HSE06 run on triclinic Al2In2P2AsSb in P1, No. 1 finished: theoretical density = 4.405 g/cc, mean nearest-neighbor separation = 2.470 Å, lattice parameter along the a axis = 5.905 Å, lattice parameter b = 5.909 Å, c-axis length = 7.158 Å, average bond length from In to its 4 closest atoms = 2.643 Å
PBEsol run on HfZr2TiO8 in I-42m, +2% biaxial strain in the (001) plane, other dimensions held finished: computed VBM–CBM gap = 3.4 eV
PBEsol run on trigonal GaB3As3Sb in P3m1, No. 156 (remark: without LO-TO splitting) finished: top zone-centre optical mode = 655 cm^-1
PET-MAD-S 1.6 (machine-learned potential) run on SrIn2PbCl6 in R3 finished: compression modulus = 16 GPa
MACE-MPA-0 (machine-learned potential) run on tetragonal TiAg2Au in I4/mmm, No. 139 finished: heat of formation = -0.1 eV per atom
MACE-MPA-0+D3(BJ) (machine-learned potential) run on monoclinic Mo3S3Se2Te in Cm, No. 8 finished: Voigt–Reuss–Hill shear modulus = 31.22 GPa, VRH-averaged elastic modulus E = 78.62 GPa, ν_H = 0.259
r2SCAN run on tetragonal CsMg4As3 in P4/mmm, No. 123 finished: mean atomic volume = 27 Å³/atom
r²SCAN+D3(BJ) run on trigonal TiPt2Se4Te2 in P-3m1, No. 164 (remark: without LO-TO splitting) finished: top zone-centre optical mode = 278 cm^-1
HSE06 run on monoclinic BaSr4N2Te2 in C2/m, No. 12 finished: computed VBM–CBM gap = 1.5 eV
PBEsol run on orthorhombic BaSrHgP2 in Cmc2_1, No. 36 finished: heat of formation = -0.9 eV per atom
PBEsol run on tetragonal AgCu5 in P4/mmm, No. 123, 20 GPa (remark: without LO-TO splitting) finished: top zone-centre optical mode = 308 cm^-1
SevenNet-0 (machine-learned potential) run on rhombohedral FeNi5Te6 in R-3, No. 148 finished: Voigt–Reuss–Hill shear modulus = 11.75 GPa, VRH-averaged elastic modulus E = 34.00 GPa, highest Gamma-point phonon wavenumber of the calculated cell = 175.1 cm^-1, formation energy referenced to the P63/mmc phases of FeTe and NiTe = -4.360 meV/atom, ν_H = 0.447, polycrystalline longitudinal sound velocity = 3.824 km/s